First-principles data

- dried amorphous SiO2, with strained, exposed Si and 1.4 free OH per nm², C atom (bonded to H and 2 C; C-C 1.37 to 1.44 Å) of intact adsorbed MgCp2, coverage 0.69 per nm²: PBEsol ΔSCF on r2SCAN+rVV10 geometries (remark: not checked against measurements; one small patch, and a learned potential made the glass; the surface is metastable, as it has a lower form; partly dissociated, with a bond stretched by over 18%; at best metastable, as a reacted form is lower) core-level C 1s binding-energy shift (relative to C bonded to H, 2 C and Mg in gaseous MgCp2) 1.20 eV